formula	symmetry	case	functional	remark	result	experiment
In2CuSb	Amm2	-	HSE06 hybrid DFT	doubtful	density of states within about 0.2 eV of the Fermi energy 0.249 states/eV per atom	-
Y2FeC2	#12	+1.5% (001) biaxial strain	PBEsol+DMFT	-	largest persistent d-electron local moment in the paramagnet 0.644 μB; instantaneous d-shell moment (maximum over sites) 1.832 μB; effective mass enhancement 1.737	-
UCo2Ge2	#139	+0.8% (001) biaxial strain	HSE06 hybrid DFT	doubtful	ΔE vs. the undeformed cell 0.817 meV per atom; mean in-plane stress (negative in compression) 1.158 GPa	-
ZrS3 (zirconium trisulphide)	#63	at 1.5 gigapascals	rev-vdW-DF2	-	CBM effective mass 0.75 m₀	-
Mg3Y2LuN3O3	#12	-	GGA-PBEsol	-	CBM effective mass 0.22 m₀	-
W2VS4Te2	#156	-	r2SCAN+D3(BJ)	-	unit-cell parameter a 3.249 Å; unit-cell parameter c 20.15 Å; ρ 7.229 g/cc; mean nearest-neighbour distance 2.500 Å	-
Hg7Se5Te2	#160	-	r2SCAN meta-GGA	-	ρ 7.774 g/cc; mean nearest-neighbour distance 2.700 Å; unit-cell parameter a 4.460 Å; unit-cell parameter c 76.41 Å; mean distance between the mercury site and the 4 closest atoms 2.732 Å	-
Ta2MoFe	#225	-	MACE-MPA-0 (machine-learned potential)	-	atomic volume 16 Å^3/atom	-
Mg4ZnSe5	#166	-	GGA-PBEsol	-	computed band gap E_g 0.9 eV	-
Ba2HfGeO6	#123	-	revTPSS	-	atomic volume 13 Å^3/atom	-
SrBi2SnO6	#146	-1.6% (10-10) biaxial strain	r2SCAN meta-GGA	-	atomic volume 16 Å^3/atom	-
Ti3CrTe6	R-3	-	r2SCAN meta-GGA	-	v_t (polycrystal) 2.166 km/s; elastic-constant Debye temperature T_D 240.3 K	-
gamma-Ti3O5	C2/c	+4.5% shear strain between [010] and [100]	MACE-MPA-0 (machine-learned potential)	-	ΔE vs. the undeformed cell 3.765 meV per atom; shear stress τ 2.496 GPa	-
Sr2CuInO3S	#129	-	HSE06 hybrid DFT	-	lowest photon energy hν with α ≥ 10 μm⁻¹ 4.119 eV; R(589 nm) 14.08 %; n at 589 nm 2.201; optical constant k at λ = 589 nm 0.013; n at 193 nm 2.286; optical constant k at λ = 193 nm 0.802	-
Bi3O4At	#123	-	HSE06 hybrid DFT	-	ρ 9.557 g/cc; mean nearest-neighbour distance 2.460 Å; unit-cell parameter a 3.977 Å; unit-cell parameter c 9.896 Å; avg. 1NN shell distance (Bi site) 2.361 Å	-
Cs2KYBr6	#225	-	B3PW91	-	computed band gap E_g 5.9 eV	-
Cu3VSe4	Imm2	-	MACE-MPA-0 (machine-learned potential)	-	atomic volume 22 Å^3/atom	-
AlCo	#62	-	HSE06 hybrid DFT	-	density of states within about 0.2 eV of the Fermi energy 0.438 states/eV per atom	-
CaNiF6	#148	-	r2SCAN+rVV10	doubtful: it includes the strain energy of another functional's geometry	ΔH_f -2.7 eV atom⁻¹	-
MgScAg2	#123	-	r2SCAN meta-GGA	-	ΔH_f -0.2 eV atom⁻¹	-
InAl3P3As	#25	-	DFT-LDA	-	computed direct gap E_g,dir 1.411 eV	-
hexagonal diamond elemental silicon	-	sheared by +1.5% between the [11-20] and [0001] axes	sX-LDA	-	computed direct gap E_g,dir 1.265 eV; hole effective mass m_h* harmonically averaged over directions 0.251 m₀	unstrained Si (Fd-3m): smallest direct gap = 3.48 eV; unstrained Si (phase not stated): hole mass = 0.16 m_e (lowest hole mass)
Fe5Al3	Im-3m	-	GGA-PBEsol	-	density of states within about 0.2 eV of the Fermi energy 0.965 states/eV per atom; spin polarization around the Fermi energy -43.59 %; maximum atom-resolved spin moment 2.129 μB; E_MAE (easy axis > 0) 0.000 meV per atom; magneto-crystalline anisotropy energy (MAE) per volume (positive values favour an easy axis) 0.000 MJ/m³; orbital magnetic moment μ_L of the most magnetic species 0.032 μB	-
C2HgN2O2	#64	-	r2SCAN+D3(BJ)	-	atomic volume 15 Å^3/atom	-
Sr3PtIn3Sn2	#189	-1% strain applied along the [0001] axis	mBEEF	-	density of states within about 0.2 eV of the Fermi energy 0.368 states/eV per atom	-
TiP2O6F2	#147	at 1 gigapascals	CAM-B3LYP	doubtful: the step to a band edge, which was taken from another method's bands, may not hold here	computed band gap E_g 7.7 eV	-
MoCo3Si2	P4/mmm	on the lattice of MoRu3Si2	r2SCAN meta-GGA	-	mean nearest-neighbour distance 2.499 Å; avg. 1NN shell distance (Co site) 2.667 Å	-
In3Ga2BSb6	P3m1	-	r2SCAN meta-GGA	-	atomic volume 30 Å^3/atom	-
Cs2GeClBr3	#71	-	SCAN	-	computed band gap E_g 1.5 eV	-
NaBaP	#216	-	r2SCAN meta-GGA	-	ΔH_f -0.9 eV atom⁻¹	-
BeCP2	#122	-	GGA-PBEsol	-	bulk elastic modulus 43 GPa	-
ScPdLiAl	#216	fixed ScNiLiAl cell	BLYP	-	density of states within about 0.2 eV of the Fermi energy 0.880 states/eV per atom; average Fermi velocity 2.747 10⁵ m/s	-